Relaxed structures from a DFT study of the reaction O-Sn(NMe2)3* + H2O → O-Sn(NMe2)2(OH)* + HNMe2 (co-reactant's ligand exchange; following O-H* + Sn(NMe2)4 → O-Sn(NMe2)3* + HNMe2; the grafted Sn is bonded to two O of the surface) on hydroxylated monoclinic HfO2(-111), with 2.3 terminal OH and 2.3 bridging OH per nm²

They can include metastable forms and reference structures, such as a clean host or a free molecule. Learned potentials proposed many of the starting structures, and made any amorphous part.

A slab (C6H29Hf36N3O78Sn), relaxed in r2SCAN+rVV10 with the first 45 atoms held:
153
Lattice="11.8704 0 0 -4.9449 11.0328 0 0 0 30" pbc="T T F"
H 5.751 0.775 6.004
H 0.148 4.439 6
H 6.411 8.122 6.001
O 6.536 0.742 6.556
O 0.933 4.409 6.553
O 7.196 8.091 6.554
H 7.313 2.317 6.789
H 1.708 5.995 6.787
H -3.897 9.674 6.787
O 7.827 3.063 7.194
O 2.221 6.74 7.193
O -3.384 10.418 7.194
O 10.59 0.437 7.717
O 4.985 4.115 7.717
O -0.62 7.793 7.717
O 4.18 0.523 7.891
O -1.425 4.201 7.891
O 4.84 7.878 7.891
O 1.743 1.992 8.309
Hf 9.5 2.307 8.263
O 8.008 5.67 8.308
Hf 3.895 5.984 8.263
O 2.403 9.348 8.307
Hf -1.71 9.662 8.263
Hf 6.26 0.164 8.485
O 8.253 0.694 8.528
Hf 3.756 2.563 8.468
Hf 0.655 3.841 8.484
O 2.648 4.372 8.528
Hf -1.849 6.241 8.467
Hf 6.92 7.519 8.484
O -2.957 8.05 8.527
Hf 4.416 9.918 8.467
Hf 0.508 0.409 8.787
Hf 6.774 4.087 8.787
Hf 1.168 7.764 8.787
O 5.817 2.116 9.188
O 0.213 5.793 9.187
O 6.478 9.47 9.187
O -0.556 2.245 9.378
O 5.71 5.923 9.378
O 0.104 9.6 9.378
O 8.502 3.201 9.728
O 2.897 6.879 9.728
O -2.708 10.556 9.728
O 3.696 2.754 10.43
O -1.907 6.451 10.44
O 4.36 10.118 10.432
O 6.607 0.145 10.789
O 1.006 3.826 10.787
O 7.284 7.504 10.801
O 0.205 0.293 10.938
O 6.473 3.98 10.936
O 0.865 7.661 10.947
Hf 5.494 1.972 11.288
Hf -0.127 5.668 11.316
Hf 6.157 9.329 11.293
Hf -0.269 2.276 11.532
Hf 6.001 5.96 11.539
O 4.223 0.413 11.627
O -1.385 4.085 11.606
O 4.885 7.771 11.609
Hf 0.385 9.637 11.598
O 9.623 1.678 11.667
Hf 8.511 3.49 11.748
O 4.018 5.364 11.663
Hf 2.903 7.18 11.745
O -1.584 9.032 11.694
Hf -2.689 10.842 11.753
Hf 8.359 0.119 11.975
Hf 2.757 3.804 11.96
Hf -2.82 7.453 12.021
O 1.772 1.783 12.346
O 8.037 5.467 12.362
O 2.426 9.16 12.355
O 7.227 1.946 12.503
O 1.631 5.636 12.505
O -3.967 9.305 12.518
O 4.563 3.015 12.826
O 5.207 10.361 12.838
O -1.056 6.646 12.886
O -0.279 2.543 13.561
O 5.981 6.213 13.57
O 0.355 9.891 13.634
O 8.798 3.493 13.901
O 3.209 7.203 13.901
O 2.423 3.677 14.036
O -2.395 10.883 13.973
O -3.166 7.329 14.128
O 3.091 11.026 14.078
Hf 1.467 1.691 14.48
Hf 7.733 5.351 14.493
Hf 2.104 9.042 14.49
O 6.242 8.751 14.714
O 5.595 1.416 14.799
Hf 7.59 1.928 14.8
Hf 4.504 3.25 14.775
O 0.003 5.047 14.809
Hf 1.992 5.598 14.77
Hf -3.659 9.29 14.767
Hf 5.135 10.566 14.798
Hf -1.098 6.834 14.943
O 0.223 0.102 14.982
Hf -1.267 3.439 15.032
O 6.516 3.782 15.009
Hf 4.994 7.154 15.021
O 0.929 7.43 14.997
Hf -0.628 10.906 15.189
O 9.664 1.563 15.42
O 4.065 5.261 15.4
O 3.258 1.763 15.514
O -1.537 8.916 15.455
O 9.497 5.259 15.55
O 3.921 9.017 15.568
O 0.416 2.682 16.091
O 6.684 6.407 16.099
O 1.159 10.08 16.089
H 0.957 3.436 16.463
H 7.197 7.166 16.471
H 1.683 10.824 16.487
O 1.79 4.872 16.694
O -3.839 8.749 16.717
O 7.347 1.355 16.751
H 2.638 4.786 17.138
H 1.582 0.39 17.245
H 8.174 1.316 17.239
N -0.905 7.02 17.38
H 0.81 8.276 17.405
N -1.343 10.766 17.515
Sn -2.095 8.768 17.622
H 2.696 1.623 17.835
H 1.112 6.578 17.818
C 2.434 0.567 17.903
H -2.433 5.645 17.899
C 0.418 7.41 17.936
H -0.772 5.028 18.037
H 5.087 1.058 18.239
C -1.416 5.902 18.191
H 0.559 10.385 18.394
C 4.685 0.065 18.467
H 2.125 0.329 18.926
H 0.337 7.641 19.007
H 7.222 8.155 19.022
H -1.398 6.144 19.26
H 4.304 0.079 19.493
N -2.707 8.712 19.583
C 7.898 8.067 19.873
H 8.007 6.997 20.12
H -0.826 9.073 20.46
C -1.785 8.607 20.692
H 7.419 8.551 20.736
H -1.585 7.565 20.998
H -2.195 9.121 21.574

A slab (C6H31Hf36N3O79Sn), relaxed in r2SCAN+rVV10 with the first 45 atoms held:
156
Lattice="11.8704 0 0 -4.9449 11.0328 0 0 0 30" pbc="T T F"
H 5.751 0.775 6.004
H 0.148 4.439 6
H 6.411 8.122 6.001
O 6.536 0.742 6.556
O 0.933 4.409 6.553
O 7.196 8.091 6.554
H 7.313 2.317 6.789
H 1.708 5.995 6.787
H -3.897 9.674 6.787
O 7.827 3.063 7.194
O 2.221 6.74 7.193
O -3.384 10.418 7.194
O 10.59 0.437 7.717
O 4.985 4.115 7.717
O -0.62 7.793 7.717
O 4.18 0.523 7.891
O -1.425 4.201 7.891
O 4.84 7.878 7.891
O 1.743 1.992 8.309
Hf 9.5 2.307 8.263
O 8.008 5.67 8.308
Hf 3.895 5.984 8.263
O 2.403 9.348 8.307
Hf -1.71 9.662 8.263
Hf 6.26 0.164 8.485
O 8.253 0.694 8.528
Hf 3.756 2.563 8.468
Hf 0.655 3.841 8.484
O 2.648 4.372 8.528
Hf -1.849 6.241 8.467
Hf 6.92 7.519 8.484
O -2.957 8.05 8.527
Hf 4.416 9.918 8.467
Hf 0.508 0.409 8.787
Hf 6.774 4.087 8.787
Hf 1.168 7.764 8.787
O 5.817 2.116 9.188
O 0.213 5.793 9.187
O 6.478 9.47 9.187
O -0.556 2.245 9.378
O 5.71 5.923 9.378
O 0.104 9.6 9.378
O 8.502 3.201 9.728
O 2.897 6.879 9.728
O -2.708 10.556 9.728
O 3.696 2.762 10.433
O -1.9 6.456 10.439
O 4.362 10.125 10.431
O 6.605 0.149 10.795
O 1.015 3.827 10.796
O 7.285 7.508 10.793
O 0.205 0.294 10.939
O 6.472 3.981 10.939
O 0.867 7.659 10.95
Hf 5.479 1.984 11.307
Hf -0.119 5.665 11.316
Hf 6.157 9.329 11.291
Hf -0.265 2.28 11.531
Hf 6.001 5.964 11.533
O 4.218 0.409 11.623
O -1.382 4.087 11.589
O 4.878 7.775 11.587
Hf 0.386 9.642 11.595
O 9.625 1.678 11.666
Hf 8.516 3.494 11.738
O 4.023 5.365 11.681
Hf 2.902 7.178 11.742
O -1.583 9.032 11.693
Hf -2.692 10.84 11.755
Hf 8.359 0.119 11.969
Hf 2.775 3.793 11.988
Hf -2.818 7.458 12.012
O 8.044 5.475 12.343
O 1.767 1.781 12.353
O 2.426 9.163 12.351
O 7.233 1.948 12.504
O 1.635 5.632 12.521
O -3.974 9.301 12.517
O 5.2 10.353 12.845
O 4.545 2.981 12.856
O -1.056 6.64 12.889
O -0.289 2.546 13.563
O 6.006 6.282 13.552
O 0.358 9.896 13.638
O 8.835 3.503 13.877
O 3.207 7.221 13.896
O -2.403 10.862 13.961
O 8.027 0.001 14.082
O 2.423 3.674 14.071
O -3.157 7.34 14.124
Hf 1.457 1.681 14.477
Hf 7.745 5.367 14.456
Hf 2.108 9.044 14.479
Hf 7.594 1.958 14.74
O 6.242 8.764 14.743
O 5.604 1.412 14.836
O 6.519 3.808 14.819
O 0.003 5.052 14.826
Hf 1.993 5.604 14.776
Hf -3.66 9.289 14.773
Hf 5.131 10.575 14.803
Hf 4.479 3.246 14.87
Hf -1.098 6.838 14.943
O 0.216 0.105 14.988
Hf -1.264 3.445 15.039
Hf 4.989 7.17 15.007
O 0.93 7.437 15
Hf -0.635 10.907 15.188
O 9.624 1.568 15.433
O 4.065 5.3 15.39
O 3.229 1.707 15.502
O 9.49 5.263 15.549
O -1.532 8.918 15.466
O 3.914 9.029 15.57
O 0.409 2.675 16.096
O 6.661 6.364 16.109
O 1.168 10.078 16.102
H 0.956 3.427 16.464
H 7.179 7.112 16.492
H 1.673 10.793 16.527
O 1.803 4.85 16.694
O -3.835 8.735 16.722
O 7.268 1.73 16.796
H 5.972 2.697 17.123
O 5.154 3.285 17.091
H 2.644 4.731 17.145
H 5.5 4.187 17.159
H 1.62 0.422 17.274
H 8.072 1.743 17.324
N -0.906 7.014 17.387
H 0.826 8.244 17.409
N -1.32 10.751 17.54
Sn -2.095 8.762 17.629
H 1.106 6.541 17.818
C 2.476 0.576 17.934
H 2.766 1.626 17.872
H -2.448 5.655 17.899
C 0.423 7.384 17.94
H -0.796 5.013 18.021
C -1.426 5.895 18.189
H 5.086 1.001 18.371
H 0.571 10.316 18.415
C -0.249 11.024 18.522
H 2.162 0.338 18.956
H 0.35 7.614 19.012
H 7.191 8.256 19.011
H -1.399 6.123 19.261
H -0.641 10.97 19.543
N -2.713 8.696 19.589
C 7.856 8.121 19.865
H 7.904 7.043 20.101
H -0.823 8.944 20.486
C -1.81 8.533 20.705
H 7.4 8.62 20.732
H -1.672 7.48 21.006
H -2.197 9.064 21.588

A slab (C6H31Hf36N3O79Sn), relaxed in r2SCAN+rVV10 with the first 45 atoms held:
156
Lattice="11.8704 0 0 -4.9449 11.0328 0 0 0 30" pbc="T T F"
H 5.751 0.775 6.004
H 0.148 4.439 6
H 6.411 8.122 6.001
O 6.536 0.742 6.556
O 0.933 4.409 6.553
O 7.196 8.091 6.554
H 7.313 2.317 6.789
H 1.708 5.995 6.787
H -3.897 9.674 6.787
O 7.827 3.063 7.194
O 2.221 6.74 7.193
O -3.384 10.418 7.194
O 10.59 0.437 7.717
O 4.985 4.115 7.717
O -0.62 7.793 7.717
O 4.18 0.523 7.891
O -1.425 4.201 7.891
O 4.84 7.878 7.891
O 1.743 1.992 8.309
Hf 9.5 2.307 8.263
O 8.008 5.67 8.308
Hf 3.895 5.984 8.263
O 2.403 9.348 8.307
Hf -1.71 9.662 8.263
Hf 6.26 0.164 8.485
O 8.253 0.694 8.528
Hf 3.756 2.563 8.468
Hf 0.655 3.841 8.484
O 2.648 4.372 8.528
Hf -1.849 6.241 8.467
Hf 6.92 7.519 8.484
O -2.957 8.05 8.527
Hf 4.416 9.918 8.467
Hf 0.508 0.409 8.787
Hf 6.774 4.087 8.787
Hf 1.168 7.764 8.787
O 5.817 2.116 9.188
O 0.213 5.793 9.187
O 6.478 9.47 9.187
O -0.556 2.245 9.378
O 5.71 5.923 9.378
O 0.104 9.6 9.378
O 8.502 3.201 9.728
O 2.897 6.879 9.728
O -2.708 10.556 9.728
O 3.701 2.754 10.43
O -1.905 6.457 10.438
O 4.358 10.122 10.439
O 6.616 0.145 10.799
O 1.006 3.829 10.782
O 7.28 7.508 10.807
O 0.206 0.295 10.941
O 6.475 3.975 10.939
O 0.864 7.662 10.947
Hf 5.504 1.969 11.289
Hf -0.127 5.666 11.313
Hf 6.139 9.34 11.314
Hf -0.27 2.277 11.528
Hf 6.001 5.961 11.532
O 4.226 0.415 11.62
O -1.389 4.088 11.591
O 4.88 7.767 11.614
Hf 0.389 9.641 11.597
O 9.627 1.678 11.679
Hf 8.512 3.487 11.747
O 4.016 5.363 11.658
Hf 2.897 7.178 11.743
O -1.583 9.033 11.695
Hf -2.684 10.849 11.745
Hf 8.379 0.107 12.008
Hf 2.758 3.805 11.954
Hf -2.82 7.452 12.012
O 1.774 1.79 12.336
O 8.041 5.47 12.355
O 2.419 9.158 12.365
O 7.232 1.938 12.522
O 1.623 5.633 12.503
O -3.961 9.309 12.516
O 4.566 3.013 12.828
O -1.063 6.642 12.889
O 5.198 10.34 12.874
O -0.267 2.583 13.55
O 5.98 6.191 13.563
O 0.341 9.891 13.639
O 8.794 3.509 13.895
O 3.193 7.188 13.89
O 2.428 3.688 14.034
O -2.375 10.892 13.953
O -3.172 7.334 14.132
O 3.092 11.013 14.12
Hf 1.469 1.705 14.462
Hf 7.732 5.348 14.482
Hf 2.095 9.035 14.492
O 6.243 8.736 14.712
Hf -3.663 9.313 14.709
O 5.598 1.42 14.815
Hf 7.595 1.932 14.801
Hf 4.506 3.256 14.774
O -0.001 5.062 14.825
Hf 1.985 5.6 14.773
O 0.234 0.117 14.893
Hf -1.108 6.836 14.943
Hf 5.13 10.571 14.907
Hf -1.269 3.447 15.026
O 6.519 3.784 15.02
Hf 4.983 7.149 14.997
O 0.913 7.435 15.007
Hf -0.627 10.919 15.186
O 9.662 1.595 15.402
O 4.063 5.262 15.405
O 3.256 1.768 15.508
O -1.588 8.929 15.476
O 9.491 5.265 15.551
O 3.883 8.955 15.585
O 0.418 2.682 16.082
O 6.673 6.407 16.105
O 1.144 10.074 16.096
H 0.956 3.431 16.463
H 7.178 7.169 16.456
H 1.675 10.816 16.486
O 1.79 4.888 16.704
O -3.903 8.92 16.739
O 7.37 1.335 16.754
H 2.643 4.804 17.138
H 6.627 9.777 17.106
O 5.745 10.272 17.112
H 8.205 1.299 17.229
H 1.611 0.49 17.273
N -0.973 7.047 17.391
H 0.772 8.262 17.416
H 5.1 9.653 17.472
N -1.334 10.801 17.532
Sn -2.128 8.825 17.615
H 1.031 6.56 17.84
C 2.471 0.635 17.929
H 2.765 1.683 17.86
H -2.527 5.698 17.899
C 0.355 7.41 17.953
H -0.88 5.056 18.059
H 5.157 1.046 18.212
C -1.511 5.943 18.202
H 0.558 10.362 18.404
C 4.716 0.076 18.467
H 2.159 0.406 18.954
H 0.275 7.649 19.022
H 7.191 8.063 18.984
H -1.5 6.189 19.27
H 4.346 0.132 19.497
N -2.782 8.743 19.566
C 7.857 8.034 19.847
H 8.019 6.976 20.116
H -0.929 9.189 20.461
H 7.334 8.505 20.692
C -1.868 8.68 20.685
H -1.624 7.649 20.994
H -2.309 9.177 21.562

A slab (C6H31Hf36N3O79Sn), relaxed in r2SCAN+rVV10 with the first 45 atoms held:
156
Lattice="11.8704 0 0 -4.9449 11.0328 0 0 0 30" pbc="T T F"
H 5.751 0.775 6.004
H 0.148 4.439 6
H 6.411 8.122 6.001
O 6.536 0.742 6.556
O 0.933 4.409 6.553
O 7.196 8.091 6.554
H 7.313 2.317 6.789
H 1.708 5.995 6.787
H -3.897 9.674 6.787
O 7.827 3.063 7.194
O 2.221 6.74 7.193
O -3.384 10.418 7.194
O 10.59 0.437 7.717
O 4.985 4.115 7.717
O -0.62 7.793 7.717
O 4.18 0.523 7.891
O -1.425 4.201 7.891
O 4.84 7.878 7.891
O 1.743 1.992 8.309
Hf 9.5 2.307 8.263
O 8.008 5.67 8.308
Hf 3.895 5.984 8.263
O 2.403 9.348 8.307
Hf -1.71 9.662 8.263
Hf 6.26 0.164 8.485
O 8.253 0.694 8.528
Hf 3.756 2.563 8.468
Hf 0.655 3.841 8.484
O 2.648 4.372 8.528
Hf -1.849 6.241 8.467
Hf 6.92 7.519 8.484
O -2.957 8.05 8.527
Hf 4.416 9.918 8.467
Hf 0.508 0.409 8.787
Hf 6.774 4.087 8.787
Hf 1.168 7.764 8.787
O 5.817 2.116 9.188
O 0.213 5.793 9.187
O 6.478 9.47 9.187
O -0.556 2.245 9.378
O 5.71 5.923 9.378
O 0.104 9.6 9.378
O 8.502 3.201 9.728
O 2.897 6.879 9.728
O -2.708 10.556 9.728
O 3.695 2.76 10.434
O -1.901 6.452 10.439
O 4.361 10.124 10.431
O 6.604 0.15 10.795
O 1.015 3.826 10.797
O 7.285 7.507 10.795
O 0.205 0.294 10.938
O 6.473 3.981 10.939
O 0.867 7.658 10.95
Hf 5.478 1.984 11.309
Hf -0.117 5.663 11.314
Hf 6.156 9.33 11.291
Hf -0.266 2.279 11.532
Hf 6 5.963 11.535
O 4.219 0.408 11.626
O -1.382 4.087 11.594
O 4.879 7.775 11.589
Hf 0.385 9.64 11.593
O 9.624 1.679 11.664
Hf 8.516 3.496 11.74
O 4.022 5.365 11.678
Hf 2.903 7.179 11.742
O -1.584 9.03 11.692
Hf -2.692 10.84 11.753
Hf 8.359 0.12 11.968
Hf 2.777 3.792 11.99
Hf -2.819 7.455 12.012
O 8.041 5.473 12.35
O 2.424 9.165 12.349
O 1.766 1.779 12.352
O 7.233 1.95 12.506
O 1.636 5.63 12.52
O -3.973 9.303 12.515
O 5.2 10.359 12.841
O 4.548 2.988 12.859
O -1.053 6.639 12.886
O -0.293 2.541 13.565
O 6 6.268 13.553
O 0.352 9.883 13.638
O 8.822 3.499 13.882
O 3.204 7.229 13.892
O -2.401 10.862 13.96
O 2.418 3.666 14.071
O -3.155 7.341 14.122
O 3.083 11.03 14.081
Hf 1.46 1.682 14.477
Hf 7.734 5.367 14.472
Hf 2.11 9.041 14.478
Hf 7.587 1.952 14.74
O 6.239 8.769 14.722
O 5.6 1.396 14.8
O 0.004 5.047 14.829
Hf 1.995 5.605 14.767
Hf -3.665 9.292 14.764
Hf 5.13 10.574 14.801
Hf 4.487 3.257 14.877
O 6.516 3.799 14.88
Hf -1.096 6.832 14.937
O 0.215 0.107 14.991
Hf -1.269 3.442 15.038
Hf 4.993 7.167 15.012
O 0.929 7.434 14.999
Hf -0.63 10.9 15.181
O 9.618 1.569 15.439
O 4.059 5.3 15.358
O 3.224 1.704 15.522
O 9.491 5.262 15.544
O -1.536 8.914 15.475
O 3.916 9.028 15.572
O 0.409 2.674 16.1
O 6.681 6.403 16.086
O 1.165 10.076 16.105
H 0.959 3.423 16.465
H 7.191 7.156 16.469
H 1.673 10.796 16.521
O 1.827 4.856 16.692
O -3.848 8.752 16.716
O 7.25 1.673 16.794
H 5.954 2.602 17.117
O 5.063 3.08 17.098
H 2.683 4.79 17.127
H 1.63 0.404 17.315
H 8.052 1.71 17.325
N -0.906 6.999 17.385
H 0.823 8.233 17.399
H 4.439 2.472 17.509
Sn -2.106 8.736 17.618
N -1.314 10.73 17.571
H 1.108 6.53 17.8
H -2.439 5.628 17.897
C 0.425 7.371 17.931
C 2.482 0.538 17.984
H 2.74 1.601 17.954
H -0.781 4.994 17.999
C -1.416 5.87 18.181
H 0.55 10.197 18.44
H 5.138 0.883 18.504
C -0.253 10.918 18.581
H 2.164 0.279 19
H 0.36 7.595 19.004
H 7.148 8.387 18.984
H -1.38 6.088 19.254
N -2.733 8.68 19.578
H -0.659 10.819 19.593
C 7.796 8.196 19.839
H 7.766 7.115 20.061
H -0.837 8.771 20.495
C -1.855 8.439 20.701
H 7.372 8.716 20.711
H -1.804 7.376 20.995
H -2.208 8.992 21.584

A slab (C6H31Hf36N3O79Sn), relaxed in r2SCAN+rVV10 with the first 45 atoms held:
156
Lattice="11.8704 0 0 -4.9449 11.0328 0 0 0 30" pbc="T T F"
H 5.751 0.775 6.004
H 0.148 4.439 6
H 6.411 8.122 6.001
O 6.536 0.742 6.556
O 0.933 4.409 6.553
O 7.196 8.091 6.554
H 7.313 2.317 6.789
H 1.708 5.995 6.787
H -3.897 9.674 6.787
O 7.827 3.063 7.194
O 2.221 6.74 7.193
O -3.384 10.418 7.194
O 10.59 0.437 7.717
O 4.985 4.115 7.717
O -0.62 7.793 7.717
O 4.18 0.523 7.891
O -1.425 4.201 7.891
O 4.84 7.878 7.891
O 1.743 1.992 8.309
Hf 9.5 2.307 8.263
O 8.008 5.67 8.308
Hf 3.895 5.984 8.263
O 2.403 9.348 8.307
Hf -1.71 9.662 8.263
Hf 6.26 0.164 8.485
O 8.253 0.694 8.528
Hf 3.756 2.563 8.468
Hf 0.655 3.841 8.484
O 2.648 4.372 8.528
Hf -1.849 6.241 8.467
Hf 6.92 7.519 8.484
O -2.957 8.05 8.527
Hf 4.416 9.918 8.467
Hf 0.508 0.409 8.787
Hf 6.774 4.087 8.787
Hf 1.168 7.764 8.787
O 5.817 2.116 9.188
O 0.213 5.793 9.187
O 6.478 9.47 9.187
O -0.556 2.245 9.378
O 5.71 5.923 9.378
O 0.104 9.6 9.378
O 8.502 3.201 9.728
O 2.897 6.879 9.728
O -2.708 10.556 9.728
O 3.695 2.761 10.433
O -1.9 6.455 10.439
O 4.362 10.126 10.431
O 6.605 0.149 10.795
O 1.015 3.827 10.796
O 7.285 7.508 10.793
O 0.205 0.294 10.939
O 6.472 3.981 10.939
O 0.867 7.66 10.95
Hf 5.479 1.983 11.307
Hf -0.119 5.665 11.316
Hf 6.157 9.329 11.291
Hf -0.265 2.28 11.531
Hf 6 5.964 11.533
O 4.218 0.409 11.622
O -1.382 4.087 11.589
O 4.878 7.775 11.587
Hf 0.385 9.642 11.596
O 9.625 1.678 11.666
Hf 8.516 3.494 11.739
O 4.023 5.365 11.68
Hf 2.902 7.178 11.743
O -1.583 9.032 11.693
Hf -2.693 10.84 11.755
Hf 8.359 0.119 11.969
Hf 2.775 3.793 11.988
Hf -2.818 7.458 12.012
O 8.043 5.475 12.343
O 1.767 1.782 12.353
O 2.426 9.163 12.352
O 7.233 1.949 12.505
O 1.635 5.632 12.521
O -3.975 9.301 12.517
O 5.2 10.353 12.844
O 4.544 2.98 12.856
O -1.056 6.64 12.888
O -0.289 2.546 13.563
O 6.006 6.282 13.552
O 0.358 9.895 13.638
O 8.835 3.503 13.877
O 3.207 7.22 13.896
O -2.404 10.862 13.961
O 8.027 0.001 14.082
O 2.423 3.674 14.071
O -3.158 7.34 14.123
Hf 1.457 1.681 14.477
Hf 7.745 5.367 14.456
Hf 2.107 9.044 14.479
Hf 7.594 1.958 14.74
O 6.242 8.764 14.743
O 5.604 1.412 14.836
O 6.519 3.808 14.821
O 0.003 5.052 14.827
Hf 1.993 5.604 14.776
Hf -3.661 9.289 14.773
Hf 5.131 10.574 14.803
Hf 4.479 3.246 14.87
Hf -1.097 6.838 14.943
O 0.215 0.105 14.989
Hf -1.264 3.445 15.039
Hf 4.989 7.17 15.007
O 0.93 7.437 15
Hf -0.635 10.907 15.189
O 9.623 1.569 15.434
O 4.065 5.3 15.391
O 3.229 1.707 15.503
O 9.49 5.263 15.549
O -1.533 8.918 15.466
O 3.914 9.029 15.57
O 0.409 2.675 16.096
O 6.661 6.365 16.109
O 1.168 10.079 16.102
H 0.956 3.427 16.464
H 7.179 7.114 16.49
H 1.672 10.795 16.526
O 1.802 4.851 16.694
O -3.836 8.732 16.721
O 7.267 1.726 16.795
H 5.971 2.693 17.123
O 5.153 3.282 17.091
H 2.642 4.732 17.147
H 5.5 4.184 17.161
H 1.617 0.417 17.27
H 8.07 1.74 17.324
N -0.904 7.015 17.387
H 0.823 8.254 17.409
N -1.322 10.75 17.539
Sn -2.096 8.76 17.629
H 1.111 6.551 17.813
C 2.472 0.573 17.931
H 2.76 1.623 17.87
H -2.438 5.647 17.898
C 0.425 7.389 17.938
H -0.782 5.015 18.024
C -1.419 5.893 18.19
H 5.073 1.006 18.379
H 0.571 10.324 18.413
C -0.253 11.024 18.523
H 2.157 0.333 18.953
H 0.353 7.616 19.01
H 7.186 8.27 19.007
H -1.394 6.124 19.261
H -0.646 10.962 19.544
N -2.716 8.698 19.587
C 7.847 8.137 19.864
H 7.886 7.061 20.109
H -0.823 8.926 20.483
C -1.815 8.532 20.705
H 7.393 8.647 20.726
H -1.694 7.48 21.016
H -2.195 9.077 21.582

A slab (C4H24Hf36N2O79Sn), relaxed in r2SCAN+rVV10 with the first 45 atoms held:
146
Lattice="11.8704 0 0 -4.9449 11.0328 0 0 0 30" pbc="T T F"
H 5.751 0.775 6.004
H 0.148 4.439 6
H 6.411 8.122 6.001
O 6.536 0.742 6.556
O 0.933 4.409 6.553
O 7.196 8.091 6.554
H 7.313 2.317 6.789
H 1.708 5.995 6.787
H -3.897 9.674 6.787
O 7.827 3.063 7.194
O 2.221 6.74 7.193
O -3.384 10.418 7.194
O 10.59 0.437 7.717
O 4.985 4.115 7.717
O -0.62 7.793 7.717
O 4.18 0.523 7.891
O -1.425 4.201 7.891
O 4.84 7.878 7.891
O 1.743 1.992 8.309
Hf 9.5 2.307 8.263
O 8.008 5.67 8.308
Hf 3.895 5.984 8.263
O 2.403 9.348 8.307
Hf -1.71 9.662 8.263
Hf 6.26 0.164 8.485
O 8.253 0.694 8.528
Hf 3.756 2.563 8.468
Hf 0.655 3.841 8.484
O 2.648 4.372 8.528
Hf -1.849 6.241 8.467
Hf 6.92 7.519 8.484
O -2.957 8.05 8.527
Hf 4.416 9.918 8.467
Hf 0.508 0.409 8.787
Hf 6.774 4.087 8.787
Hf 1.168 7.764 8.787
O 5.817 2.116 9.188
O 0.213 5.793 9.187
O 6.478 9.47 9.187
O -0.556 2.245 9.378
O 5.71 5.923 9.378
O 0.104 9.6 9.378
O 8.502 3.201 9.728
O 2.897 6.879 9.728
O -2.708 10.556 9.728
O 3.698 2.761 10.431
O -1.911 6.448 10.436
O 4.361 10.118 10.433
O 6.608 0.147 10.789
O 1.007 3.821 10.786
O 7.283 7.504 10.799
O 0.209 0.294 10.941
O 6.474 3.98 10.937
O 0.864 7.662 10.946
Hf 5.492 1.974 11.289
Hf -0.122 5.662 11.305
Hf 6.156 9.329 11.293
Hf -0.269 2.274 11.535
Hf 6 5.96 11.543
O 4.221 0.415 11.621
O -1.383 4.083 11.608
O 4.887 7.77 11.611
Hf 0.386 9.639 11.594
O 9.623 1.677 11.666
Hf 8.51 3.491 11.747
O 4.022 5.363 11.667
Hf 2.903 7.179 11.746
O -1.585 9.033 11.698
Hf -2.689 10.843 11.755
Hf 8.359 0.12 11.976
Hf 2.757 3.806 11.966
Hf -2.826 7.454 12.014
O 1.778 1.786 12.353
O 8.037 5.467 12.367
O 2.428 9.159 12.353
O 7.226 1.947 12.504
O 1.634 5.634 12.493
O -3.969 9.305 12.523
O 4.56 3.015 12.835
O 5.209 10.358 12.842
O -1.065 6.643 12.858
O -0.28 2.525 13.565
O 5.984 6.213 13.579
O 0.361 9.913 13.626
O 8.799 3.488 13.898
O 3.223 7.197 13.901
O -2.392 10.884 13.978
O 2.422 3.686 14.051
O -3.157 7.326 14.132
O 3.095 11.031 14.077
Hf 1.472 1.694 14.484
Hf 7.74 5.348 14.503
Hf 2.105 9.041 14.486
O 6.249 8.753 14.737
O 5.599 1.425 14.802
Hf 7.594 1.928 14.803
Hf 4.502 3.258 14.785
O 0 5.038 14.764
Hf 1.99 5.611 14.782
Hf -3.661 9.296 14.776
Hf 5.137 10.568 14.801
Hf -1.092 6.813 14.894
O 0.919 7.435 14.909
O 0.228 0.107 14.995
Hf -1.27 3.434 15.031
O 6.517 3.785 15.013
Hf 4.995 7.152 15.029
Hf -0.609 10.92 15.184
O 9.666 1.563 15.428
O 4.055 5.262 15.422
O -1.529 8.915 15.443
O 3.26 1.765 15.526
O 9.506 5.234 15.563
O 3.923 9.018 15.563
O 0.426 2.702 16.1
O 6.691 6.404 16.106
O 1.16 10.062 16.081
H 0.94 3.465 16.476
H 7.205 7.147 16.497
H 1.685 10.797 16.489
O 1.703 5.029 16.731
O -3.798 8.785 16.746
O 7.346 1.348 16.751
O -0.882 7.084 17.094
H 8.172 1.309 17.24
H 2.519 4.985 17.237
H 1.673 0.412 17.305
Sn -1.996 8.755 17.535
N -1.259 10.748 17.52
H -0.769 6.366 17.722
H 2.809 1.598 17.948
C 2.535 0.542 17.963
H 0.634 10.25 18.342
H 5.174 0.934 18.41
C -0.178 10.956 18.509
H 2.237 0.262 18.981
H 7.516 8.467 19.356
N -2.262 8.437 19.538
H -0.565 10.829 19.526
H 8.161 6.872 19.782
C 8.291 7.957 19.928
H -0.221 8.092 19.926
H -1.231 6.642 20.104
C -1.205 7.737 20.242
H 8.126 8.166 20.992
H -1.292 7.921 21.32
